First-principles data

With rMS-RPBEl, we obtain for Ag2GeSiS4 [Fmm2] a volume of 22.1 A^3/atom.